DFT results

Calculations on the gas-phase ion-pair formation e⁻ + FeO(OH)2 → FeO(OH)⁺ + OH⁻ + e⁻ with B2GP-PLYP-D3(BJ)//ωB97X-D3(BJ) (remark: not checked against measurements; spin-contaminated; an electronic state is unsure) yield an E_th (thermochemical, 0 K) of 10.73 eV.
With PBE0-D3(BJ)//ωB97X-D3(BJ), we obtain for the gas-phase dissociative ionization e⁻ + InMe2(NEtMe) → InMe2⁺ + NEtMe + 2 e⁻ (remark: not checked against measurements) an E_th (thermochemical, 0 K) of 8.32 eV.
Calculations on the gas-phase dissociative electron attachment e⁻ + C2H5Br → C2H5⁻ + Br (parent molecule: bromoethane) with B2GP-PLYP-D3(BJ)//ωB97X-D3(BJ) (remark: not checked against measurements) yield an E_th (thermochemical, 0 K) of 3.22 eV.
Calculations on the gas-phase dissociative electron attachment e⁻ + RuEt → Ru + C2H5⁻ with CCSD(T)//ωB97X-D3(BJ) (remark: not checked against measurements; a species has a lower, rearranged form; an atom's spin-orbit lowering may be too small) yield an E_th (thermochemical, 0 K) of 2.33 eV.
Calculations on the loss of Cl⁻ from SnOCl2 on gas-phase electron attachment to leave neutral SnOCl with r2SCAN-D4//ωB97X-D3(BJ) (remark: not checked against measurements) yield an E_th (thermochemical, 0 K) of -0.73 eV.
Calculations on the gas-phase dissociative ionization e⁻ + Co(CO)2(NO)(NH3) → Co(CO)2(NH3) + NO⁺ + 2 e⁻ with B2GP-PLYP-D3(BJ)//ωB97X-D3(BJ) (remark: not checked against measurements; spin-contaminated) yield an E_th (thermochemical, 0 K) of 11.46 eV.
Calculations on the gas-phase dissociative electron attachment e⁻ + Ti(OMe)3(SMe) → Ti(OMe)2(SMe)⁻ + OCH3 with r2SCAN-D4//ωB97X-D3(BJ) (remark: not checked against measurements) yield an E_th (thermochemical, 0 K) of 3.73 eV.
With CCSD(T)//ωB97X-D3(BJ), we obtain for the gas-phase dissociative electron attachment e⁻ + AsHPh → AsPh + H⁻ (remark: not checked against measurements) an E_th (thermochemical, 0 K) of 2.17 eV.
Calculations on the gas-phase ion-pair formation e⁻ + PH2(iPr) → PH2⁻ + iPr⁺ + e⁻ with CCSD(T)//ωB97X-D3(BJ) (remark: not checked against measurements) yield an E_th (thermochemical, 0 K) of 9.04 eV.
With r2SCAN-D4//ωB97X-D3(BJ), we obtain for the gas-phase dissociative ionization e⁻ + TaO → Ta + O⁺ + 2 e⁻ (remark: not checked against measurements; includes a large, rough spin-orbit shift; an atom's spin-orbit lowering may be too small) an E_th (thermochemical, 0 K) of 21.84 eV.
Calculations on the gas-phase dissociative ionization e⁻ + Rh(acac)(cod) → Rh(cod)⁺ + acac + 2 e⁻ (acac: acetylacetonato, cod: 1,5-cyclooctadiene) with ωB97M-V//ωB97X-D3(BJ) (remark: not checked against measurements) yield an E_th (thermochemical, 0 K) of 10.24 eV.
With ωB97M-V//ωB97X-D3(BJ), we obtain for the gas-phase dissociative ionization e⁻ + SiMe → Si⁺ + CH3 + 2 e⁻ (remark: not checked against measurements) an E_th (thermochemical, 0 K) of 10.92 eV.
With PBE0-D3(BJ)//ωB97X-D3(BJ), we obtain for the gas-phase dissociative ionization e⁻ + Hf(MeCp)(NMe2) → Hf(NMe2) + MeCp⁺ + 2 e⁻ (remark: not checked against measurements; a ground state's spin is unsure) an E_th (thermochemical, 0 K) of 12.00 eV.
With PBE0-D3(BJ)//ωB97X-D3(BJ), we obtain for the gas-phase dissociative electron attachment e⁻ + ZnMe(NHMe) → ZnMe⁻ + NHMe (remark: not checked against measurements) an E_th (thermochemical, 0 K) of 2.34 eV.
Calculations on the gas-phase reaction e + AgI → I⁺ + Ag + 2e with ωB97M-V//ωB97X-D3(BJ) (remark: not checked against measurements; includes a large, rough spin-orbit shift) yield an E_th (thermochemical, 0 K) of 12.78 eV.
With CCSD(T)//ωB97X-D3(BJ), we obtain for the gas-phase dissociative electron attachment e⁻ + GeMe(NH2)2 → GeMe(NH2)⁻ + NH2 (remark: not checked against measurements) an E_th (thermochemical, 0 K) of 1.90 eV.
Calculations on the gas-phase ion-pair formation e⁻ + MoO2 → MoO⁺ + O⁻ + e⁻ with CCSD(T)//ωB97X-D3(BJ) (remark: not checked against measurements; some of this molecule's thresholds have a large triples correction; a ground state's spin is unsure) yield an E_th (thermochemical, 0 K) of 12.49 eV.
With ωB97M-V//ωB97X-D3(BJ), we obtain for the gas-phase dissociative electron attachment e⁻ + Sn(CH2SiMe3)Cl3 → SnCl3⁻ + CH2SiMe3 (remark: not checked against measurements) an E_th (thermochemical, 0 K) of -1.06 eV.
Calculations on the loss of Cl⁻ from RuHCl on gas-phase electron attachment to leave neutral RuH with CCSD(T)//ωB97X-D3(BJ) (remark: not checked against measurements; a ground state's spin is unsure) yield an E_th (thermochemical, 0 K) of 0.01 eV.
With r2SCAN-D4//ωB97X-D3(BJ), we obtain for the gas-phase dissociative ionization e⁻ + TiF4(PMe3) → TiF3(PMe3) + F⁺ + 2 e⁻ (remark: not checked against measurements) an E_th (thermochemical, 0 K) of 23.23 eV.
With r2SCAN-D4//ωB97X-D3(BJ), we obtain for the gas-phase dissociative electron attachment e⁻ + InMe2(OH) → InMe2⁻ + OH (remark: not checked against measurements) an E_th (thermochemical, 0 K) of 2.68 eV.
With ωB97M-V//ωB97X-D3(BJ), we obtain for the reaction RhH(PF3)2(g) + e⁻ → RhH(PF3)⁻(g) + PF3(g) (remark: not checked against measurements) an E_th (thermochemical, 0 K) of -0.04 eV.
With ωB97M-V//ωB97X-D3(BJ), we obtain for the gas-phase dissociative ionization e⁻ + SiCl2(NHMe2) → SiCl2 + HNMe2⁺ + 2 e⁻ (remark: not checked against measurements) an E_th (thermochemical, 0 K) of 9.36 eV.
With B2GP-PLYP-D3(BJ)//ωB97X-D3(BJ), we obtain for the EI fragmentation Ta(OH)2 + e⁻ → [OH]⁺ + Ta(OH) + 2e⁻ (gas phase) (remark: not checked against measurements; a ground state's spin is unsure; spin-contaminated) an E_th (thermochemical, 0 K) of 18.88 eV.
With r2SCAN-D4//ωB97X-D3(BJ), we obtain for the gas-phase ion-pair formation e⁻ + Zn(NEtMe) → Zn⁺ + NEtMe⁻ + e⁻ (remark: not checked against measurements) an E_th (thermochemical, 0 K) of 9.38 eV.
With B2GP-PLYP-D3(BJ)//ωB97X-D3(BJ), we obtain for the reaction SiH(NSi2H6)(g) + e⁻ → Si(NSi2H6)⁻(g) + H(g) (remark: not checked against measurements) an E_th (thermochemical, 0 K) of 2.30 eV.
Calculations on the gas-phase reaction e + As(OH) → OH⁺ + As + 2e with ωB97M-V//ωB97X-D3(BJ) (remark: not checked against measurements) yield an E_th (thermochemical, 0 K) of 16.21 eV.
With r2SCAN-D4//ωB97X-D3(BJ), we obtain for the gas-phase dissociative electron attachment e⁻ + GeCl3(NHtBu) → GeCl3 + NHtBu⁻ (remark: not checked against measurements) an E_th (thermochemical, 0 K) of 2.44 eV.
Calculations on the gas-phase dissociative ionization e⁻ + ReO3Me → ReO2Me⁺ + O + 2 e⁻ with ωB97M-V//ωB97X-D3(BJ) (remark: not checked against measurements) yield an E_th (thermochemical, 0 K) of 15.42 eV.
Calculations on the DEA reaction of an isolated In(NCO) molecule yielding In⁻ and neutral NCO with PBE0-D3(BJ)//ωB97X-D3(BJ) (remark: not checked against measurements; an atom's spin-orbit lowering may be too small) yield an E_th (thermochemical, 0 K) of 3.75 eV.
Calculations on the gas-phase dissociative ionization e⁻ + TeEtCl → TeCl + C2H5⁺ + 2 e⁻ with PBE0-D3(BJ)//ωB97X-D3(BJ) (remark: not checked against measurements) yield an E_th (thermochemical, 0 K) of 10.31 eV.
Calculations on the gas-phase dissociative electron attachment e⁻ + SiCl2(PMe3) → SiCl(PMe3) + Cl⁻ with CCSD(T)//ωB97X-D3(BJ) (remark: not checked against measurements) yield an E_th (thermochemical, 0 K) of 0.66 eV.